Calculated properties

- Ca$_{3}$HfZr$_{2}$N$_{6}$ (C2/m), arsenic substituting for nitrogen (next to 3 Ca, 2 Hf and 1 Zr), 1-in-18 replacement: r2SCAN+D3(BJ)-ATM computed widest band gap in the vicinity of the Fermi level 0.548 eV, computed gap between the highest occupied and lowest unoccupied levels 0.548 eV